Computed values

With r²SCAN, we obtain for the (041) surface of Pd5Al3 (Pbam) a γ$_{surf}$ of 1.53 J m⁻².

Calculations on the LaLu(BO$_3$)$_2$(001) surface (P2$_1$/m) with r²SCAN yield a γ$_{surf}$ of 0.78 J m⁻².